DFT results

## clean Mo(110) vs. amorphous SiO₂ with 4.1 OH/nm², initial uptake of MoO2Cl2 after the inhibitor 1,3-dimethylimidazol-2-ylidene (100 Pa; a full layer wherever it stays), precursor partial pressure 10 Pa
transition-state theory on optB88-vdW//r²SCAN+rVV10 (no better than guessing on published processes) results
remark: r2SCAN+rVV10 missed its lab check on sticking probabilities; first steps on ideal surfaces, not a film's selectivity; one patch of a glass that a learned potential made; the limits are for a further step that takes 1 s or no time; the slab has a lower form; this approach missed its lab check on selectivity; uptake on Mo(110) may be too high
lower bound on the base-10 logarithm of the uptake rate on Mo(110) relative to SiO₂ at 250 °C: 0.0
upper bound for the uptake rate on Mo(110) relative to that on SiO₂, as log10, at 250 °C: 1.8